Simulation summary

tetragonal ZrC2 (I4_1/amd) / GGA-PBE / DOS within ~0.2 eV of E_F: 0.606 states/eV per atom
orthorhombic SnPbSi2O8 (Pmmm) / r2SCAN+rVV10 / CBM effective mass: 0.25 m₀